Calculated properties

Formula  Space group  System  Functional  Result
MoReS4  -  sheet, -0.8% biaxial strain in its plane  WC  electronic density of states near the Fermi level (within about 0.2 eV) 0.518 states/eV per atom
orthorhombic Co3Fe4Ni  Pmm2  +2% biaxial strain in the (010) plane  PBEsol  electronic density of states near the Fermi level (within about 0.2 eV) 1.079 states/eV per atom; spin polarization P close to the Fermi level -61.54 %; maximum local spin moment 2.556 μ_B; mean in-plane stress σ∥ (positive = tensile) 7.634 GPa